1. Cs2Rb5Au3O2 (space group I4/mmm): DFT-r2SCAN Cs 5p orbital occupancy per atom 6.0, barycentre of the filled part of the Cs 5p band referenced to the valence band edge E_v -9.29 eV, Rb 4p orbital occupancy per atom 6.0, barycentre of the filled part of the Rb 4p band referenced to the valence band edge E_v -11.52 eV, Au 5d orbital occupancy per atom 10, barycentre of the filled part of the Au 5d band referenced to the valence band edge E_v -3.36 eV